- orthorhombic AgCu₂PS₄(110) grown on cubic Mg₂Ge(111): r²SCAN+rVV10 work of separation W_sep 0.72 J m-2, shortest nearest-neighbor distance across the interface 2.40 Å, dipole-induced potential shift at the interface 0.83 eV
- YPd3 on InAlP2(110): r²SCAN with HSE06 band edges (remark: this method failed its lab check) electron Schottky barrier 1.26 eV, hole Schottky barrier 0.97 eV